crystal	space group	case	functional	remark	result
forsterite (Mg₂SiO₄)	Pnma, #62	(100)-oriented surface, Mg termination above 2 O, from the bulk band edges	r2SCAN meta-GGA	-	ionization potential 5.9 eV
antifluorite Li₂Se	Fm-3m, #225	(331)-oriented surface, Li termination above Se	r2SCAN meta-GGA	-	surface energy 0.5 J/m2
Br6 I1 Ta3 Te1	P3m1, #156	-	r²SCAN+rVV10	-	computed layer band gap 0.97 eV
B3 Ca4 La1 O10	Cm, #8	Y_Ca center, crystallographic site 4b, atomic coordinates (0, 0.11, 0)	r²SCAN with HSE06 band edges	-	unpaired electrons (charge +1) 0.00; unpaired electrons (charge 0) 1; unpaired electrons (charge -1) 0.00
TaVO5	P21/c	(100) surface, ending in O over V and 2 O, from the bulk band edges	HSE06 hybrid DFT	-	electron affinity 5.9 eV
O6 Ti1 V1 Y2	P2₁/c, #14	(010)-oriented surface, O termination above O and Y	r²SCAN+U	-	outer atoms move out from slab middle (O) -0.26 Å
4H-SiC	-	Mg_Si–Si_C	HSE06 hybrid DFT	Mg_Si–Si_C(+4) may not be converged; shallow levels aren't counted	highest stable charge 4 e
Mg1 Ni1 Sc1	Cmcm, #63	(001)-oriented surface, Mg1 Ni1 Sc1 termination above Mg1 Ni1 Sc1	r2SCAN meta-GGA	-	work function 3.6 eV
Br6 Ca2 Ge1	P-31m, #162	-	r²SCAN+rVV10	-	layer thickness between outermost nuclei 3.14 Å; layer strain when freed 0.0 %; layer spacing in the crystal 6.27 Å; shortest contact between layers 3.91 Å
Ga3 Mg9 Sr1	C2/m, #12	(001)-oriented surface, SrGa₂ termination above 2 Mg	r2SCAN meta-GGA	-	work function 3.0 eV
HoTaO4	C2/c	O vacancy, site 8f at 0.24 0.47 0.21	r²SCAN with HSE06 band edges	4f levels left out	transition level above valence band (-1/-2) 5.61 eV; transition level below conduction band (-1/-2) 0.11 eV
CsNi2F6	Fd-3m	(111) surface, ending in 3 F over 3 Ni	r2SCAN meta-GGA	-	work function 6.4 eV
Al12 Mo1	Im-3, #204	V_Al⁰ center, Al-rich chemical potentials	r2SCAN meta-GGA	-	formation energy 1.8 eV
alpha-CaAlF5	C2/c	interstitial F, in the growth that favours it most	r²SCAN with HSE06 band edges	-	formation energy with Fermi level at valence band top (charge +1) 0.86 eV; formation energy with Fermi level at valence band top (charge 0) 1.74 eV; formation energy with Fermi level at valence band top (charge -1) 4.79 eV
hexagonal Mn3Sn	P63/mmc	dilute Ta solute	r2SCAN meta-GGA	it replaces Mn; with a chemical potential of 0.0 eV for the replaced atom	heat of solution from its element 0.17 eV
wurtzite GaN	P6₃mc, #186	Al_Ga–Be_Ga	r2SCAN meta-GGA	-	transition level above valence band (0/-1) -0.05 eV
Al2TeSe2	I41md	Te on Al's site	r²SCAN+rVV10 with HSE06 band edges	further charges may be stable	zero phonon line (electron capture at charge 0) 1.93 eV; relaxation energy (electron capture at charge 0) 0.56 eV; mean phonon energy (electron capture at charge 0) 22 meV; lower bound on the Huang Rhys factor (electron capture at charge 0) 25.2; classical barrier to nonradiative capture (electron capture at charge 0) 0.84 eV; emission peak if radiative (electron capture at charge 0) 1.37 eV
Bi2 Ga1 La7 N2	I4/mmm, #139	(103)-oriented surface, La termination above N, La, Bi, La and La	r²SCAN+rVV10	-	work function 2.6 eV
tetragonal KHF₂	-	(101)-oriented surface, half a plane of K termination above F, from the bulk band edges	HSE06 hybrid DFT	-	ionization potential 8.8 eV
L12 NiPt₃	Pm-3m, #221	dilute Cu dopant	r2SCAN meta-GGA	it replaces Ni; with a chemical potential of -0.31 eV for the replaced atom	heat of solution from its element -0.53 eV
Ba1 S3 Y2	P-3m1, #164	(10-10)-oriented surface, half a plane of BaS termination above YS	r2SCAN meta-GGA	-	work function 2.5 eV
Ba2Zn2Bi2O	P63/mmc	(10-10) surface, ending in Ba (out of 4 Ba) over Zn2O (out of Zn2Bi2O), 2 Bi (out of Zn2Bi2O), 3 Ba (out of 4 Ba) and Zn2Bi2O	r²SCAN+rVV10	-	tensile surface stress averaged over directions 0.2 N/m
P1 Ru1	Pnma, #62	-	r2SCAN meta-GGA	-	nearest neighbours (Ru–P) 2.33 Å
Nb2 P1 S10	P2₁2₁2, #18	(001)-oriented surface, S termination above 2 S, from the bulk band edges	HSE06 hybrid DFT	-	ionization potential 5.8 eV
Ba2 Si1 Te4	P2₁/m, #11	(010)-oriented surface, Te termination above Ba₂SiTe₂, from the bulk band edges	r²SCAN+rVV10	-	electron affinity 3.8 eV
cubic InP	F-43m, #216	C_P–P_In	r2SCAN meta-GGA	-	lowest energy found relative to the nearest pair (charge +1, 4.9 Å apart) 0.38 eV
Ga4 O8 Ti1	C2/m, #12	(001)-oriented surface, O termination above Ga, from the bulk band edges	r2SCAN meta-GGA	-	electron affinity 5.5 eV
B1 CsH	-	(111)-oriented surface, half a plane of H termination above Cs	r²SCAN+rVV10	-	surface energy 0.4 J/m2
H29 I2 Na5 O24	P-1, #2	(101)-oriented surface, 3 H termination above H, from the bulk band edges	r²SCAN+rVV10	-	ionization potential 6.3 eV
AlTe	R3m	-	r²SCAN+rVV10	-	layer electron affinity 3.49 eV; layer thickness between outermost nuclei 5.09 Å; layer strain when freed 0.0 %; layer spacing in the crystal 8.67 Å; shortest contact between layers 4.29 Å
YP5O14	C2/c	(11-1) surface, ending in O over half a plane of O, 2 O and PO	r2SCAN meta-GGA	-	filled surface states above valence top 1.49 eV; empty surface states below conduction bottom 1.45 eV; tensile surface stress averaged over directions 0.6 N/m
Cd1 Mg2 S2 Se1	Cmc2₁, #36	Ni_Mg center	r²SCAN+rVV10 with HSE06 band edges	-	unpaired electrons (charge +1) 3; unpaired electrons (charge 0) 2; unpaired electrons (charge -1) 1